## m-ZrO$_{2}$
DD-RSH-CAM results
calculated largest gap near E$_{F}$: 6.301 eV
calculated ε(lowest unoccupied) − ε(highest occupied): 6.301 eV
experiment: band gap 5.83 eV (monoclinic, direct)

## orthorhombic Sr$_{2}$Ni$_{4}$MgZn$_{5}$ in Cmmm, no. 65
GGA-PBEsol results
cell volume per atom: 17 Å^3/atom

## monoclinic Hf$_{3}$TiNi$_{4}$Ga$_{2}$Bi$_{2}$ in C2, no. 5
HSE results
remark: doubtful
calculated VBM–CBM gap: 0.5 eV

## hexagonal MgV$_{4}$AlC$_{2}$ in P-6m2, no. 187, (11-20) face, film thickness 4.4 Å
r²SCAN results
electron work function: 3.9 eV

## rhombohedral ZrNb$_{5}$N$_{6}$ in R32, no. 155, neutral vacancy on the N sublattice ($\mathrm{V_{N}}$), relative to the pure elements, supercell of 48 atoms
r²SCAN results
formation enthalpy: 3.1 eV

## MoPt2-type WPt$_{2}$, substitutional Be impurity at the Pt site ($\mathrm{Be_{Pt}}$), substitution level 1/18
HSE results
substitutional energy: 1.1 eV

## monoclinic Ge$_{11}$Si in C2, no. 5, substitutional In impurity at the Si site ($\mathrm{In_{Si}}$), substitution level 1/4
GFN1-xTB (tight binding) results
calculated ε(lowest unoccupied) − ε(highest occupied): 0.000 eV

## rhombohedral Nb$_{4}$W$_{3}$ in R-3m, no. 166, (0001) face, film thickness 6.5 Å
r²SCAN results
calculated VBM–CBM gap: 0.0 eV

## tetragonal Sr$_{2}$ScO$_{3}$Cl in P4/nmm, no. 129, (100) face, film thickness 6.1 Å
r²SCAN results
specific surface energy: 0.9 J m-2

## Al4Se3STe2 in Cm
r²SCAN results
remark: doubtful
m$_{e}$*: 0.42 m₀

## monoclinic TaTe$_{2}$Br$_{2}$ in C2/m, no. 12, (110) face, film thickness 11.1 Å
HSE results
calculated VBM–CBM gap: 0.0 eV

## cubic TaRhCu$_{4}$ in F-43m, no. 216
rev-vdW-DF2 results
density of states within about 0.4 eV of the Fermi energy: 0.411 states/eV per atom

## Li2VF6 in P42/mnm
N12-SX results
calculated ε(lowest unoccupied) − ε(highest occupied): 3.445 eV
highest spin moment of any atom: 0.929 μB

## RhAsP in P21/c
GGA-PBEsol results
m$_{e}$*: 0.39 m₀

## BaTiAs2O8 in C2/m, neutral O vacancy (site 2 of 3), 36-atom cell
r²SCAN results
calculated largest gap near E$_{F}$: 2.917 eV
calculated ε(lowest unoccupied) − ε(highest occupied): 2.917 eV

## orthorhombic ScIn$_{3}$Ti$_{2}$Zn$_{2}$N$_{2}$ in Fmmm, no. 69
r²SCAN results
density of states within about 0.4 eV of the Fermi energy: 0.609 states/eV per atom